Simulation summary

1. NiB (nickel boride) [Pnma], (001) slab, 11.8 Å slab: DFT (r2SCAN) workfunction 4.8 eV
2. In-Sn compound InSn<sub>5</sub> [Cmmm], (010) slab, 7.2 Å slab: DFT-PBEsol workfunction 4.0 eV
3. Ti6NO [P-31c], (10-11) surface, 8.0 Å film: DFT (LDA) workfunction 2.8 eV
4. Sc2PBi [R3m], (11-20) surface, 5.6 Å film: DFT (LDA) workfunction 4.2 eV